Computed values

* Sb$_2$Te$_3$, Te PKA, tetradymite, CN = 3 (Sb), 140-atom cell, T = 0 K, r2SCAN+rVV10 cell parameters, knock-on direction ≈3° off [0001] and 53° off the line to a bonded neighbour, straight path missing the Te atom 3.8 Å ahead by 2.3 Å: r2SCAN molecular dynamics (remark: not checked against measurements) TDE for any surviving defect 11.4 eV
* SiO$_2$, O PKA, α-quartz lattice, CN = 2 (Si), N$_{atoms}$ = 180, T = 0 K, angle of recoil to [10$\bar{1}$0] ≈ 3°, to an outward bond vector = 28°, impact parameter b = 0.8 Å for Si at 1.4 Å along the recoil direction: r2SCAN molecular dynamics (remark: this method missed its lab check in oxides) TDE for any surviving defect 34.2 eV, displacement threshold energy E$_d$ for creating a Frenkel pair of any atom 37.4 eV
* InGaZnO$_4$, O PKA, layered, Ga/Zn-ordered structure, axes b < a < c, bonded to 1 Ga and 3 In, 182-atom cell at 0 K, kicked along [-1 0.76 0.51], 20° from pointing at a bonded neighbour, on a line that passes 0.8 Å from the In atom 2.1 Å ahead: r2SCAN molecular dynamics (remark: this method missed its lab check in oxides; may be off, as a trajectory didn't conserve energy well; may depend on the k-points and the cell's size) TDE for any surviving defect 28.4 eV, displacement threshold energy E$_d$ for creating a Frenkel pair of any atom 28.4 eV
* GaP (space group F$\bar{4}$3m), P PKA, primary knock-on atom with 4 bonds to Ga, initial velocity along [0.75 0.4 1], 54° from head-on with a bonded neighbor, aimed 1.3 Å wide of the P atom 3.6 Å ahead, 144-atom system at 0 K: r2SCAN molecular dynamics (remark: not checked against measurements; the damage lies in a narrow window, as a stronger kick left none) TDE for any surviving defect 13.7 eV, displacement threshold energy E$_d$ for creating a Frenkel pair of any atom 18.0 eV